Simulation summary

## tetragonal Rb2TaSCl5 (I4mm, tetragonal), N incorporated on the S sublattice, 1 in 4
HSE results
energy of substitution: 3.18 eV

## Sc2GaSn3, (001) film, about 8 Å thick (on the ordered crystal's own axes)
MVS results
remark: doubtful
density of states within about 0.2 eV of the Fermi energy: 0.668 states/eV per atom